DFT results

1. substitutional H on an O site in amorphous indium niobium oxide (In/Nb = 5/1), H attached to In (1.84 Å) and a second In (2.10 Å), 2.57 Å from the closest O, charge state q = +1: DFT (r2SCAN) (remark: a learned potential made the glass; this method's wavenumbers just missed their lab check) frequency of the highest harmonic H mode 1392 1/cm, Bader charge of H -0.43 e
2. amorphous indium gallium magnesium oxide (In:Ga:Mg = 1:1:1 in atomic ratio) with interstitial hydrogen, charge -1, H coordinated by In at 1.80 Å and Mg at 2.03 Å, nearest-neighbour O of H at 2.57 Å: DFT (r2SCAN) (remark: a learned potential made the glass; this method's wavenumbers just missed their lab check) frequency of the highest harmonic H mode 1528 1/cm, Bader charge of H -0.51 e